Calculated properties

hexagonal La2O3 [P-3m1], N on O's site next to N on O's site, charge +2, spin 1, on the O site with 6 La at a mean 2.73 Å and the O site with 4 La at a mean 2.39 Å, about Cs symmetry, nucleus: La with 6 O at 2.32 to 2.83 Å and 2 N at 2.61 to 2.93 Å, 2.93 Å from the atom with the most spin; DD-PBE0 on HSE06 geometries (remark: the isotropic part lacks core polarization); isotropic ¹³⁹La hyperfine coupling a: 0.81 MHz; axial ¹³⁹La hyperfine coupling b (A∥ = a + 2b): 5.13 MHz